Be3MgS2Se2 [R3m] / SevenNet-l3i5 (machine-learned potential) / bulk modulus 76 GPa